Within r2SCAN + spin-orbit coupling + Boltzmann transport, molybdenum monoboride in I4_1/amd (remark: the same calculation in r2SCAN missed its lab check) is found to have a phonon-limited electron mean free path at 295 K along the a axis, calculated as ρλ divided by the phonon-limited resistivity of 7.51 nm, an EMFP at 295 K, ∥ c (ρλ product / phonon-limited resistivity) of 8.40 nm, a λe along a (current-weighted, T = 295 K) of 8.20 nm and a current-weighted electron mean free path along the c axis at 295 K of 8.90 nm.
Ni2AuSn4 in R-3m was studied in r2SCAN + Boltzmann transport (remark: this method missed its lab check), where its phonon-limited electron mean free path at 295 K along the a axis, calculated as ρλ divided by the phonon-limited resistivity equals 13.4 nm, its EMFP at 295 K, ∥ c (ρλ product / phonon-limited resistivity) equals 12.5 nm, its λe along a (current-weighted, T = 295 K) equals 14.5 nm and its current-weighted electron mean free path along the c axis at 295 K equals 14.3 nm.